As measured, CdSnO3 (perovskite type, Pnma) has a density of 7.615 g/cm³ (X-ray cell volume). Calculations on rhombohedral CdSnO₃ (cadmium metastannate) (R32) with DFT-PBEsol yield a mass density of 7.150 g/cm^3, an average nearest-neighbor distance of 2.115 Å, a unit-cell parameter a of 5.581 Å, a lattice parameter c of 14.42 Å and a mean nearest-neighbour (NN) distance of cadmium for a coordination number of 6 of 2.331 Å.
With DFT-PBE, we obtain for cubic ordered Si₀.₃₇₅Ge₀.₆₂₅ (P4̄3m) a mass density of 4.122 g/cm^3, an average nearest-neighbor distance of 2.441 Å, a unit-cell parameter a of 5.649 Å, a mean nearest-neighbour (NN) distance of germanium for a coordination number of 4 of 2.452 Å and a mean nearest-neighbour (NN) distance of silicon for a coordination number of 4 of 2.436 Å.